Calculated properties

compound  space group  system  theory  remark  result
dissociative electron capture by gaseous MoOCl(OH) to give MoO(OH)⁻ and atomic chlorine  -  -  B2GP-PLYP-D3(BJ)//ωB97X-D3(BJ)  not checked against measurements  thermochemical onset at 0 K 3.37 eV
Ta((CH3)3CNH)(NH3) adsorbed on N-terminated ε-TaN(10-11)  -  -  RPBE//rev-vdW-DF2  the same calculation in rev-vdW-DF2 missed its lab check  formation energy relative to Ta(s), CH4(g), NH3(g) and H2(g) 2.77 eV
the gas-phase dissociative electron attachment e⁻ + WCp(CO)2(NO) → WCp(CO)2⁻ + NO  -  -  ωB97M-V//ωB97X-D3(BJ)  not checked against measurements; a ground state's spin is unsure  thermochemical onset at 0 K 2.28 eV
low quartz (SiO2)  -  defect pair of Si-site C and a vacant O site (C(Si)–Vac(O)), charge +1, spin 1/2, about C1 symmetry, nucleus: O with 1 C at 1.28 Å and 1 Si at 1.71 Å, 3.62 Å from the atom with the most spin  HSE06 hybrid DFT  this charge is never the stable one  p-projected spin magnetization within the atom's PAW sphere 0.004 electrons
a-SiCN:H (39 at.% H, Si36N22C28H54)  -  one CH4 molecule, most favorable site in one cell, center to nearest glass atom 2.66 Å before insertion, shortest contact after insertion 2.36 Å for H–H, no thermal motion  r2SCAN+rVV10  the glass is a bond-switching model  net Bader charge on the molecule 0.01 e; max. bond length (molecule) 1.092 Å; largest shift in position of a host atom 0.07 Å; E_strain (glass) 0.01 eV
amorphous phase of Si2N2O  -  reaction Si-N + H2 → Si-H + H-N of one molecule with one Si-N bond, at one 1.75 Å bond picked as typical, with the attacked Si bonded to 1 O and 3 N, and the leaving N to 3 Si at angles of 119° and 132° to the bond, in the product  r2SCAN+rVV10  a learned potential made the glass  r(Si_attacked–N_leaving) 2.48 Å; Si–H distance (attacked atom to the molecule's attacking atom) 1.45 Å; H···H distance (attacking atom of the molecule to transferred atom) 2.96 Å; distance between the leaving N and the transferred H 1.02 Å
wurtzite Zn0.67Mg0.33O:La with 8.33% cation-site substitution and 4.17% of cation sites vacant for charge compensation  -  stress-free, Zn26Mg16La4O48 SQS supercell, one configuration  r2SCAN+rVV10  not checked against measurements  clamped static relative permittivity perpendicular to the c axis 10.72; static relative permittivity ε_r along c at constant strain 11.48
production of OH⁻ plus MgH by dissociative attachment of a free electron to vapor-phase MgH(OH)  -  -  PBE0-D3(BJ)//ωB97X-D3(BJ)  not checked against measurements  thermochemical onset at 0 K 2.90 eV
amorphous In-Ga-Zn oxide (In:Ga:Zn = 5:1:6)  -  In atom (bonded to 5 O at 2.03 to 2.18 Å), defect-free, quenched sample 4  r2SCAN with semicore states  such values missed their lab check, which had only other elements; a learned potential made the glass  QCC C_Q for In-115 127 MHz
amorphous Ga-Zn-O with Ga:Zn = 2:1  -  O atom (bonded to 1 Ga and 3 Zn; 2.96 Å from the defect) at an O vacancy (charge +2; the missing O was bonded to 1 Ga and 2 Zn; nearest metals Ga at 1.9 Å, Zn at 2.9 Å, Ga at 2.9 Å, Zn at 3.0 Å and Zn at 3.1 Å)  HSE06 on r2SCAN geometries  such values missed their lab check; a learned potential made the glass  NQCC C_Q for ¹⁷O 4.78 MHz
wurtzite Al0.67Sc0.33N containing 16.7 at.% boron relative to total cations  -  (0001) layer biaxially strained by -2%, one Al24Sc16B8N48 quasirandom cell, no configurational averaging  r2SCAN+rVV10  -  mean Al charge state from Bader partitioning, positive for electron loss 2.49 e; mean Sc charge state from Bader partitioning, positive for electron loss 1.88 e; mean B charge state from Bader partitioning, positive for electron loss 2.24 e; mean N charge state from Bader partitioning, positive for electron loss -2.25 e
single Sn adatom on a free-standing h-BN monolayer containing a single N vacancy  -  as-landed position, atom supplied from below  r2SCAN+rVV10  -  Bader charge on the Sn atom 0.25 e; Hirshfeld spin moment of Sn 0.43 μ_B; total magnetization 1 μ_B; shortest Sn-B distance 2.28 Å
β-Si3N4(0001) with 6.0 NH2/nm² and 6.0 NH/nm²  -  cell's unreacted N-H bonds (19, held in place) around the step N-H* + SiMe3(NMe2) → N-SiMe2(NMe2)* + CH4, lateral cell size 1.5 nm²  PBEsol Born charges  not checked against measurements; rough, from few k-points  total integrated IR intensity of their stretching bands before the step (out-of-plane polarization) 227 km/mol
BuOH adsorbed on Ru(0001), with a quarter layer of O in hcp hollows (2×2)  -  molecularly adsorbed at 0.99 per nm²  vdW-DF2  not checked against measurements  adsorption energy, negative when adsorption is favourable -1.01 eV
gas-phase dissociative ionization e⁻ + GeMeCl3 → GeCl3 + CH3⁺ + 2 e⁻  -  -  B2GP-PLYP-D3(BJ)//ωB97X-D3(BJ)  not checked against measurements  thermochemical onset at 0 K 13.11 eV
rhombohedral Ni3Se2  -  r²SCAN geometry  r2SCAN + spin-orbit coupling  -  mean Fermi velocity v_F 4.01 ×10⁵ m/s
gaseous ScOBr  -  name: bromooxoscandium  binary-encounter-Bethe (BEB) theory on Hartree-Fock orbitals with an ωB97M-V threshold  not checked against measurements; Hartree-Fock's electronic state may differ from DFT's  total electron-impact ionization cross section Q_ion(100 eV) 9.02 Å²; total electron-impact ionization cross section Q_ion(200 eV) 7.12 Å²; total electron-impact ionization cross section Q_ion(500 eV) 4.19 Å²; total electron-impact ionization cross section Q_ion(1000 eV) 2.54 Å²
the gas-phase reaction Zr(SiH3)(NMe2)3 → Zr(NMe2)3 + SiH3  -  -  a collision-limit estimate on ωB97M(2)//PBE0-D3(BJ)  not checked against measurements  maximum possible log10 k∞ at 200 °C, k∞ in s⁻¹ -12.8; maximum possible log10 k∞ at 300 °C, k∞ in s⁻¹ -7.4; maximum possible log10 k∞ at 400 °C, k∞ in s⁻¹ -3.6
gaseous AlHEt2  -  name: diethylhydridoaluminium  binary-encounter-Bethe (BEB) theory on Hartree-Fock orbitals with an ωB97M-V threshold  not checked against measurements  σ_max (total electron-impact ionization) 14.9 Å²; position of the maximum in the electron ionisation cross-section 69 eV
amorphous In-Zn-O with In:Zn = 1:2  -  In atom (bonded to 4 O; to 6 O without the defect; 2.49 Å from the defect) at an O vacancy (charge +2; the missing O was bonded to 4 In; nearest metals In at 2.4 Å, In at 2.4 Å, In at 2.5 Å, In at 2.7 Å and Zn at 3.0 Å)  LAK on r2SCAN geometries  such values missed their lab check, which had only other elements; a learned potential made the glass; the structure isn't a minimum in HSE06  QCC C_Q for In-115 -186 MHz
isolated neutral Ni–Xe atom pair  -  lowest state found, E(AB) − E(A) − E(B)  scalar-relativistic r2SCAN  not checked against measurements  interaction energy at a separation of 2.2 Å 0.621 eV; interaction energy at a separation of 2.4 Å 0.154 eV; interaction energy at a separation of 2.6 Å 0.003 eV; interaction energy at a separation of 2.8 Å -0.038 eV
Pt adatom on free-standing h-BN monolayer with one 90°-rotated bond (Stone-Wales defect)  -  deposited from above, final relaxed position  r2SCAN+rVV10  this method missed its lab check; the atom heals the defect  z coordinate relative to the sheet's mid-plane 2.01 Å
surface decomposition of SiH2* to SiH* + H* on the Si termination of Mo3Si(110)  -  -  rev-vdW-DF2  this method missed its lab check; the top lies below the separated reactants or products  E_TS − E_IS, with the adsorbed reactant as initial state 0.18 eV
CdTe  F-43m  Cl_i at the Cd-terminated core of the 30° Shockley partial, Burgers vector 1/6⟨112⟩, line along ⟨110⟩, glide plane (111), core structure: glide set, unreconstructed, one defect per 18.5 Å of line  r2SCAN meta-GGA  this method missed its lab check in Si; includes the potential of a charged line, which depends on the cell  binding energy to the dislocation in charge state -1 (positive = attractive) 1.45 eV
hydroxylated wurtzite ZnO(10-10) surface with 3.0 terminal OH, 3.0 bridging OH and 3.0 adsorbed H2O per nm²  -  band of the symmetric O-H stretch of hydrogen-bonded OH2 bonded to Zn (4 modes per cell), lateral cell size 1.3 nm²  DFT (PBEsol)  not checked against measurements  surface-normal component of the infrared intensity per cell 370 km/mol
atomic F adsorbed on Si-terminated C49-TiSi2(021) (axes a < c < b)  -  -  rev-vdW-DF2  this method missed its lab check  surface binding energy of the adsorbate, E_b (negative if bound) -5.22 eV; energy of formation from HF(g) and H2(g) -1.33 eV
fivefold site of ScF3(100)  -  reaction Sc* + 3 F* + 3 HBr(g) → Sc vacancy + ScBr3(g) + 3 HF(g) at a top Sc atom (originally bonded to 5 F), lateral cell area of 1.62 nm²  r2SCAN+rVV10  this method missed its lab check on which materials etch; the vacancy's form may be peculiar to r2SCAN+rVV10  overall reaction energy, normalized per atom removed 5.70 eV
one additional C atom incorporated in an amorphous TaN matrix  -  in one cell, at the most stable site, with nearby atoms Ta 2.15, Ta 2.17, Ta 2.18, Ta 2.20, Ta 2.22, Ta 2.35 Å away, without zero-point energy  RPBE on rescaled r2SCAN geometries  not checked against measurements; a learned potential made the glass  solution energy at the most stable site (per atom, from diamond) -0.67 eV
bixbyite In2O3  -  vacant O site (Vac(O)), charge +1, spin 1/2, about C1 symmetry, nucleus: In with 5 O at 2.07 to 2.20 Å, 3.56 Å from the atom with the most spin  DD-PBE0 on HSE06 geometries  probably depends on the cell's size; the isotropic part lacks core polarization  A_iso(¹¹⁵In) 497 MHz; anisotropic ¹¹⁵In hyperfine interaction constant b (A∥ = a + 2b) 6.77 MHz
wurtzite Al0.75Sc0.25N with Ca on 18.8% of the cation sites and compensating vacancies on 6.25% of the N sites  -  stress-free, Al27Sc12Ca9N45 SQS supercell, one configuration, monodomain  r2SCAN meta-GGA  not checked against measurements  elastic constant C11 199 GPa; elastic constant C12 117 GPa; elastic constant C13 106 GPa; elastic constant C33 149 GPa; elastic constant C44 100 GPa
benzene adsorbed on bare α-MoO3(010)  -  molecularly adsorbed at 0.77 per nm²  RPBE-D3//r2SCAN+rVV10  -  adsorption energy, negative when adsorption is favourable -0.32 eV
an isolated pair of neutral Ca and Re atoms  -  lowest electronic state found, spin-unrestricted  scalar-relativistic MP2  unlike r2SCAN's  difference between the numbers of majority- and minority-spin electrons at 2.4 Å 5